When the surface reaction Ru(CH3CH(CH2)CH3)F4(ads) + H(ads) → RuF4(ads) + CH3CH(CH3)CH3(ads) on aluminum-terminated RuAl(100) is calculated with optB88-vdW//rev-vdW-DF2 (remark: the same calculation in rev-vdW-DF2 missed its lab check; the saddle is only one stage's, and another may be higher; a much lower path may exist; DFT didn't follow the whole path), the Ea relative to separately adsorbed reactants is 1.31 eV.

We ran r²SCAN on r²SCAN+rVV10 geometries on a surface Zn atom (bonded to 4 O; 1.3 Å below the adsorbate-free surface's top heavy atom; one of 2 alike) beside intact adsorbed MeOH on hydroxylated (0001) slab of wurtzite ZnO (bridging OH: 5.6 nm⁻²) (coverage = 0.92/nm2) (remark: the slab has an unscreened polarization field; a bond of the surface opens) and found that its net Bader charge of the zinc atom in the ground state is 1.27 e, its net Bader charge of the core-ionized zinc atom, core-hole charge included is 1.85 e and its range (max − min) of Zn 2p3/2 shifts over like atoms in the initial-state approximation is 0.24 eV.